DFT results

Formula, Symmetry, Case, Functional, Remark, Result
rutile SnO2, -, "Al replacing Sn, charge -1, atom: Sn with 6 O at 2.05 to 2.10 Å, 3.1 Å from the defect", PBEsol ΔSCF on r²SCAN geometries, "such values missed their lab check, which had only other elements", core-level Sn 3d binding-energy shift (relative to the perfect crystal) -0.38 eV
quartz (SiO2), P3221, "F–Sn complex (F_i–Sn_Si), charge -1, atom: Sn with 4 O at 1.95 to 1.99 Å and 1 F at 1.99 Å, part of the defect", r²SCAN ΔSCF, "such values missed their lab check, which had only other elements", core-level Sn 3d binding-energy shift (relative to Sn on Si's site at charge 0) -1.67 eV; initial-state part of the Sn 3d shift (relative to Sn on Si's site at charge 0) -1.69 eV; final-state (screening) part of the Sn 3d shift (relative to Sn on Si's site at charge 0) 0.02 eV
α-SnO, P4/nmm, "vacancy of O next to a vacancy of Sn, charge 0, atom: Sn with 4 O at 2.09 to 2.32 Å, 3.8 Å from the defect", HSE06 ΔSCF on r²SCAN geometries, "such values missed their lab check, which had only other elements", core-level Sn 3d binding-energy shift (relative to the perfect crystal) -0.24 eV